{"formula": "(101̄0) Mo1 Si1 Ta1 surface", "sg": "#189", "case": "film thickness 11.9 Å", "xc": "PBEsol", "surface energy γ [J/m²]": 3.0}
{"formula": "Y7Pt2Se2", "sg": "Imm2", "case": "(010) surface, 22.6 Å film", "xc": "r2SCAN", "surface energy γ [J/m²]": 1.5}
{"formula": "(100) Ca1 N2 Ti1 surface", "sg": "#59", "case": "film thickness 7.2 Å", "xc": "PET-OMAD-S (machine-learned potential)", "surface energy γ [J/m²]": 1.2}
{"formula": "(112̄0) Sr1 Zn3 surface", "sg": "#166", "case": "film thickness 6.5 Å", "xc": "r2SCAN", "surface energy γ [J/m²]": 0.8}
{"formula": "(101) Pt4 Sn1 surface", "sg": "#87", "case": "film thickness 10.2 Å", "xc": "r2SCAN", "surface energy γ [J/m²]": 1.5}
{"formula": "(110) Cu1 Mg1 P1 surface", "sg": "#216", "case": "film thickness 10.2 Å", "xc": "LDA", "remark": "doubtful: it includes the strain energy of another functional's geometry", "surface energy γ [J/m²]": 0.9}
{"formula": "(112̄0) Ag1 Mn1 Se2 surface", "sg": "#160", "case": "film thickness 7.3 Å", "xc": "PET-OMat-S (machine-learned potential)", "remark": "not the ground state", "surface energy γ [J/m²]": 0.2}
{"formula": "(112̄0) I1 Na2 O6 Sc1 surface", "sg": "#148", "case": "film thickness 5.5 Å", "xc": "r2SCAN", "surface energy γ [J/m²]": 1.3}
{"formula": "(001) Br10 Co1 Y6 surface", "sg": "#2", "case": "film thickness 8.4 Å", "xc": "PET-OMat-S (machine-learned potential)", "surface energy γ [J/m²]": 0.1}
{"formula": "(110) Ta2 Ti1 surface", "sg": "#139", "case": "film thickness 9.3 Å", "xc": "r²SCAN+SOC", "surface energy γ [J/m²]": 2.3}
{"formula": "(112̄0) C2 S2 Y1 Zr3 surface", "sg": "#156", "case": "film thickness 8.6 Å", "xc": "PBEsol", "surface energy γ [J/m²]": 2.2}
{"formula": "(100) As1 Au1 O4 surface", "sg": "#82", "case": "film thickness 12.1 Å", "xc": "r2SCAN", "surface energy γ [J/m²]": 0.4}
{"formula": "(001) B1 Nb1 W1 surface", "sg": "#63", "case": "film thickness 7.9 Å", "xc": "PET-OMAD-S (machine-learned potential)", "surface energy γ [J/m²]": 3.8}
{"formula": "(100) Ba1 Cu2 Ga1 S4 surface", "sg": "#121", "case": "film thickness 12.7 Å", "xc": "r²SCAN+D3(BJ)-ATM+SOC", "remark": "doubtful: it includes the strain energy of another functional's geometry", "surface energy γ [J/m²]": 0.5}
{"formula": "(112̄0) Hg1 Mg2 Te4 Zn1 surface", "sg": "#156", "case": "film thickness 9.0 Å", "xc": "r2SCAN", "surface energy γ [J/m²]": 0.2}
{"formula": "(100) C1 Hf1 Ti2 surface", "sg": "#65", "case": "film thickness 4.6 Å", "xc": "HSE06", "remark": "doubtful: it includes the strain energy of another functional's geometry", "surface energy γ [J/m²]": 1.9}
{"formula": "CrAu8Ag2", "sg": "P-1", "case": "(001) surface, 22.7 Å film", "xc": "PET-OMat-S (machine-learned potential)", "remark": "not the ground state", "surface energy γ [J/m²]": 0.9}
{"formula": "Ta2Nb5Co6", "sg": "R-3m", "case": "(10-11) surface, 12.6 Å film", "xc": "r2SCAN", "surface energy γ [J/m²]": 3.1}
{"formula": "(112̄0) Mn2 O6 Pb1 surface", "sg": "#162", "case": "film thickness 7.4 Å", "xc": "LDA", "remark": "not the ground state; doubtful: it includes the strain energy of another functional's geometry", "surface energy γ [J/m²]": 0.8}
{"formula": "(101̄0) Al1 La3 Pd6 Zn2 surface", "sg": "#164", "case": "film thickness 14.7 Å", "xc": "HSEsol", "remark": "doubtful: it includes the strain energy of another functional's geometry", "surface energy γ [J/m²]": 1.0}
{"formula": "RbNbS3", "sg": "Cmc21", "case": "(010) surface, 18.2 Å film", "xc": "optB88-vdW", "remark": "doubtful: it includes the strain energy of another functional's geometry", "surface energy γ [J/m²]": 0.3}
{"formula": "(110) Co2 Mg1 V1 surface", "sg": "#123", "case": "film thickness 4.0 Å", "xc": "PET-OMat-S (machine-learned potential)", "surface energy γ [J/m²]": 1.8}
{"formula": "(110) Ca1 In1 N1 Sr1 surface", "sg": "#63", "case": "film thickness 10.6 Å", "xc": "PBEsol", "surface energy γ [J/m²]": 0.9}
{"formula": "(101) Al2 Cu1 Ni3 surface", "sg": "#123", "case": "film thickness 8.2 Å", "xc": "HISS", "remark": "doubtful: it includes the strain energy of another functional's geometry", "surface energy γ [J/m²]": 2.3}